Computed values

MgBiBa2O6 (space group Fm-3m, no. 225)
functional: DFT (r2SCAN)
total magnetic moment per atom: 0.10 Bohr magnetons per atom

AlGa2Mg6LiTe9 (space group P2/c, no. 13)
functional: r2SCAN+rVV10
total magnetic moment per atom: 0.00 Bohr magnetons per atom

scheelite WCaO4
functional: r2SCAN0
total magnetic moment per atom: 0.00 Bohr magnetons per atom

Mg3B2 (space group R-3m, no. 166)
functional: r2SCAN+rVV10
total magnetic moment per atom: 0.00 Bohr magnetons per atom

ZrHfCa2S6 (space group P2_1/c, no. 14)
functional: DFT (r2SCAN)
total magnetic moment per atom: 0.00 Bohr magnetons per atom

InY3Te6 (space group Cmc2_1, no. 36)
functional: r2SCAN+rVV10
total magnetic moment per atom: 0.00 Bohr magnetons per atom

Zr4AsN4Br2 (space group R-3m, no. 166)
functional: r2SCAN+rVV10
total magnetic moment per atom: 0.00 Bohr magnetons per atom

TaCrO4 (space group P2/c, no. 13)
functional: DFT (r2SCAN)
total magnetic moment per atom: 0.00 Bohr magnetons per atom

SnCuCs3Te4 (space group P2_12_12_1, no. 19)
functional: DFT (r2SCAN)
total magnetic moment per atom: 0.00 Bohr magnetons per atom

CsCl-type InTe
functional: r2SCAN+rVV10
total magnetic moment per atom: 0.00 Bohr magnetons per atom

LaAlN2 (space group I-42d)
functional: DFT (r2SCAN)
total magnetic moment per atom: 0.00 Bohr magnetons per atom

CaCr3O4 (space group Pm-3n)
functional: r2SCAN+U
total magnetic moment per atom: 0.00 Bohr magnetons per atom